compound	space group	method	result
CoSeO3·H2O	P21/c	r²SCAN+U+rVV10	occupation n_3d per Co atom 7.2; centre of gravity of the occupied Co 3d states with respect to the top of the valence band -2.38 eV; occupation n_1s per H atom 0.4; centre of gravity of the occupied H 1s states with respect to the top of the valence band -7.80 eV; occupation n_4p per Se atom 2.1; centre of gravity of the occupied Se 4p states with respect to the top of the valence band -5.25 eV
K2Zr3OF12	R-3m	r²SCAN	incompressibility 63 GPa
Ca3MgO4	P4/mmm	r²SCAN	occupation n_2p per O atom 5.4; centre of gravity of the occupied O 2p states with respect to the top of the valence band -1.23 eV
YPd5As	P4/mmm	r²SCAN	formation energy from the elements -0.72 eV atom⁻¹
beta-Ta2H	C222	r²SCAN	real part of the dielectric constant at a wavelength of 633 nm 4.8; imaginary dielectric function ε_2(633 nm) 19
Rb3AuBrCl	P21/m	r²SCAN+rVV10	average partial charge on rubidium by Bader partitioning 0.82 e; average partial charge on gold by Bader partitioning -0.80 e; average partial charge on bromine by Bader partitioning -0.82 e; average partial charge on chlorine by Bader partitioning -0.86 e
Ca2Rh5B4	Fmmm	r²SCAN	electric field gradient (EFG) V_zz at calcium nuclei -2.89 ×10²¹ V/m²; quadrupole asymmetry parameter for calcium 0.95; absolute value of eQV_zz/h at the calcium nucleus 2.85 MHz; highest ν_NQR(Ca) 0.553 MHz; electric field gradient (EFG) V_zz at boron nuclei 0.76 ×10²¹ V/m²; quadrupole asymmetry parameter for boron 0.66
Cs2NaAcI6	Fm-3m	r²SCAN+rVV10	average partial charge on cesium by Bader partitioning 0.88 e; average partial charge on sodium by Bader partitioning 0.86 e; average partial charge on actinium by Bader partitioning 2.02 e; average partial charge on iodine by Bader partitioning -0.77 e
LiBC2O4F2	Cmcm	r²SCAN	occupation n_2p per F atom 5.5; centre of gravity of the occupied F 2p states with respect to the top of the valence band -3.85 eV
Mg2NiGa6	C2/m	r²SCAN	color coordinate L* 87; a* 1; CIELAB yellow-blue coordinate b* 1; C*_ab 2
Rb2BiUTe4	P2/m	r²SCAN+rVV10	formation energy relative to the convex hull 3 meV/atom; E_coh per atom 3.51 eV atom⁻¹; calculated density 6.03 g/cc; formation enthalpy with spin-orbit coupling -0.936 eV atom⁻¹
C14H12S6	C2/c	r²SCAN+rVV10	46 component of the elastic stiffness tensor in Voigt notation 0.4 GPa